Simulation summary

| crystal | symmetry | theory | volume per atom [Å3/atom] |
|---|---|---|---|
| hexagonal Ta₂Al | P6₃/mmc | LAK | 17.5 |
| tetragonal KCdP | P4/nmm | TM | 24.9 |